formula & system & theory & remark & result \\
\hline
SiO$_{2}$(101) (α-cristobalite, 4.9 NH$_{2}$ nm⁻²) & surface Si atom (bonded to 4 O; 3.0 Å below the surface's top heavy atom; one of 4 alike) & HSE06 ΔSCF on r2SCAN+rVV10 geometries & its lab check passed, but had no case like this; one of several forms of this termination; the surface is metastable, as it has a lower form & Si 2p3/2 core-electron binding energy (CEBE) relative to vacuum after calibration to a single measured line 106.99 eV \\
clean p(2×2)-reconstructed Si$_{0.5}$Ge$_{0.5}$(100) surface with asymmetric dimers & surface Si atom (bonded to 3 Ge, and to O of the adsorbate; 0.5 Å below the adsorbate-free surface's top heavy atom) beside intact adsorbed hexafluoroacetylacetone (enol), coverage = 0.82/nm2 & HSE06 ΔSCF on r2SCAN+rVV10 geometries & its lab check passed, but had no case like this; one random arrangement of the alloy & BE(Si 2p3/2) relative to E$_{vac}$ of the surface prior to adsorption (single-line experimental calibration) 105.03 eV; silicon 2p3/2 core-electron binding energy shift (ΔCEBE) from the same level in the substrate 0.80 eV \\
clean β-Si$_{3}$N$_{4}$(0001) surface & surface Si atom (bonded to 3 N, and to C of the adsorbate; 0.2 Å below the adsorbate-free surface's top heavy atom; Si-N 1.72 to 1.81 Å, Si-adsorbate C 1.86 Å) beside reacted SiMe3(NMe2) (split into C4H11NSi (on N and Si), H (on N) and CH3 (on Si)), coverage = 0.67/nm2 & HSE06 ΔSCF on r2SCAN+rVV10 geometries & its lab check passed, but had no case like this; the surface is metastable, as it has a lower form; other products may be lower & BE(Si 2p3/2) relative to E$_{vac}$ of the surface prior to adsorption (single-line experimental calibration) 107.11 eV; silicon 2p3/2 core-electron binding energy shift (ΔCEBE) from the same level in the substrate 0.30 eV \\
F-terminated Si(100)-(2×1) (one F per dimer atom) & surface Si atom (bonded to F and 2 Si, and to F of the adsorbate; 1.4 Å below the adsorbate-free surface's top heavy atom; one of 2 alike) beside reacted XeF2 (split into Xe (with no bond to the surface) and 2 × F (on Si)), coverage = 0.85/nm2 & PBEsol ΔSCF on r2SCAN+rVV10 geometries & its lab check passed, but had no case like this; other products may be lower & BE(Si 2p3/2) relative to E$_{vac}$ of the surface prior to adsorption (single-line experimental calibration) 107.62 eV; silicon 2p3/2 core-electron binding energy shift (ΔCEBE) from the same level in the substrate 1.98 eV \\
clean (100) surface of MgO & Si atom (bonded to 4 F, and to O of the surface) of intact adsorbed SiF4, coverage = 0.71/nm2 & HSE06 ΔSCF on r2SCAN+rVV10 geometries & its lab check passed, but had no case like this & BE(Si 2p3/2) relative to E$_{vac}$ of the surface prior to adsorption (single-line experimental calibration) 108.88 eV \\
pristine (010) facet of Pnma NiSi (smallest lattice constant b) & surface Si atom (bonded to 4 Ni and Si, and to C of the adsorbate; 0.1 Å above the adsorbate-free surface's top heavy atom) beside intact adsorbed hexafluoroacetylacetone (enol), coverage = 0.89/nm2 & PBEsol ΔSCF on r2SCAN+rVV10 geometries & its lab check passed, but had no case like this; the thin slab distorts; the surface is metastable, as it has a lower form & BE(Si 2p3/2) relative to the Fermi edge with single-line experimental calibration 99.72 eV; silicon 2p3/2 core-electron binding energy shift (ΔCEBE) from the same level in the substrate -0.05 eV \\
clean C54 TiSi$_{2}$(001) surface & Si atom (bonded to N and 3 C) of intact adsorbed SiMe3(NMe2), coverage = 0.64/nm2 & PBEsol ΔSCF on r2SCAN+rVV10 geometries & its lab check passed, but had no case like this; the thin slab distorts; the surface is metastable, as it has a lower form; a bond of the surface opens; the hole is probably overscreened in this small cell & BE(Si 2p3/2) relative to the Fermi edge with single-line experimental calibration 101.61 eV; silicon 2p3/2 core-electron binding energy shift (ΔCEBE) from the same level in the substrate 2.45 eV \\
hydroxylated α-Al2O3(0001), with 15.3 bridging OH per nm² & Si atom (in C4H12NSi; bonded to N and 2 C, and to O of the surface) of the adsorbed product of the step O-H* + SiMe2(NMe2)2 → O-SiMe2(NMe2)* + HNMe2, coverage 0.73 per nm² & PBEsol ΔSCF on r2SCAN+rVV10 geometries & its lab check passed, but had no case like this; the product may have lower forms & BE(Si 2p3/2) relative to E$_{vac}$ of the surface prior to adsorption (single-line experimental calibration) 105.33 eV \\
clean Cu(111) & Si atom (bonded to H and 3 N) of intact adsorbed SiH(NMe2)3, coverage = 1.14/nm2 & r2SCAN ΔSCF on r2SCAN+rVV10 geometries & its lab check passed, but had no case like this & BE(Si 2p3/2) relative to the Fermi edge with single-line experimental calibration 101.18 eV \\
clean Mo(110) & Si atom (bonded to N and 3 C; one of 2 alike) of intact adsorbed SiMe3(NHSiMe3), coverage = 0.89/nm2 & PBEsol ΔSCF on r2SCAN+rVV10 geometries & its lab check passed, but had no case like this; the hole is probably overscreened in this small cell & BE(Si 2p3/2) relative to the Fermi edge with single-line experimental calibration 101.14 eV \\
gaseous diiodosilane (SiH2I2) & Si atom (bonded to 2 H and 2 I), gas phase, single molecule & r2SCAN ΔSCF on r2SCAN+rVV10 geometries & - & Si 2p3/2 core-electron binding energy (CEBE) relative to vacuum after calibration to a single measured line 108.02 eV; Si 2p3/2 core-level shift with respect to Si bound to 4 H atoms in gaseous SiH$_{4}$ 0.92 eV; initial-state part of BE(Si 2p3/2) − BE(2p3/2 of Si bonded to 4 H in SiH$_{4}$ gas) 1.95 eV; screening term in ΔE$_{B}$(Si 2p3/2) relative to Si bound to 4 H in SiH$_{4}$(g) -1.03 eV \\
(0001) face of ruthenium with 25% of its hcp hollows filled by oxygen in a 2×2 superstructure & Si atom (bonded to 2 Cl, and to O and Ru of the surface) of intact adsorbed SiCl2, coverage = 0.99/nm2 & RPBE ΔSCF on r2SCAN+rVV10 geometries & its lab check passed, but had no case like this; a bond of the surface opens & BE(Si 2p3/2) relative to the Fermi edge with single-line experimental calibration 100.79 eV \\
CoSi$_{2}$(111) (bare, Si-Co-Si termination) & surface Si atom (bonded to 3 Co and 3 Si, and to F of the adsorbate; level with the adsorbate-free surface's top heavy atom; one of 3 alike) beside reacted WF6 (split into F5W (on Co and Si) and F (on Si)), coverage = 0.91/nm2 & PBEsol ΔSCF on r2SCAN+rVV10 geometries & its lab check passed, but had no case like this; other products may be lower & BE(Si 2p3/2) relative to the Fermi edge with single-line experimental calibration 100.12 eV; silicon 2p3/2 core-electron binding energy shift (ΔCEBE) from the same level in the substrate 0.55 eV \\
clean m-HfO$_{2}$($\bar{1}$11) & Si atom (in Cl4Si2; bonded to 2 Cl and Si, and to O of the surface; one of 2 alike) of reacted Si2Cl6 (split into Cl4Si2 (on Hf and O) and 2 × Cl (on Hf)), coverage = 0.76/nm2 & HSE06 ΔSCF on r2SCAN+rVV10 geometries & its lab check passed, but had no case like this; other products may be lower & BE(Si 2p3/2) relative to E$_{vac}$ of the surface prior to adsorption (single-line experimental calibration) 108.15 eV \\
clean Ir(111) & Si atom (in C3H9Si; bonded to 3 C, and to Ir of the surface) of the adsorbed product of the step SiHMe3 → SiMe3* + H*, coverage = 0.98/nm2 & RPBE ΔSCF on r2SCAN+rVV10 geometries & its lab check passed, but had no case like this; the product may have lower forms & BE(Si 2p3/2) relative to the Fermi edge with single-line experimental calibration 98.89 eV \\
clean surface of InGaZnO$_{4}$ in the amorphous phase & Si atom (in Cl2HSi; bonded to H and 2 Cl, and to O of the surface) of reacted SiHCl3 (split into Cl2HSi (on O and Zn) and Cl (on Ga)), coverage = 0.86/nm2 & HSE06 ΔSCF on r2SCAN+rVV10 geometries & its lab check passed, but had no case like this; one small patch, and a learned potential made the glass; other products may be lower & BE(Si 2p3/2) relative to E$_{vac}$ of the surface prior to adsorption (single-line experimental calibration) 108.78 eV \\